Calculated properties

Formula & System & Theory & Remark & Result \\
\hline
bare W(110) & reaction Si2Cl6 → SiCl3* + SiCl3*, 1.13 nm² cell & rev-vdW-DF2//r2SCAN+rVV10 & not checked against measurements & ΔE_rxn (separated reactants → adsorbed products) -3.97 eV \\
gaseous WO2Me⁻ & singlet, anion of: methyldioxotungsten & ωB97M-V//ωB97X-D3(BJ) & - & ΔE(singlet → triplet) excluding zero-point energy 0.32 eV \\